Computed values

Within DFT-r2SCAN, BaBi2O6 (P-31m) is found to have a density of 6.88 g/cm³, a decomposition energy (negative if stable) of -10 meV atom⁻¹ and an energy of cohesion of 4.12 eV per atom.

Within DFT-r2SCAN, LiMnCl3 (P-1) is found to have a net spin moment of 0.5 μB per atom.

RbScF4 (P4/mmm) was studied in r2SCAN+rVV10, where its atomic volume equals 18 Å³/atom.

Zr6CdPb (P-6m2) was studied in DFT-r2SCAN, where its atomic volume equals 23 Å³/atom.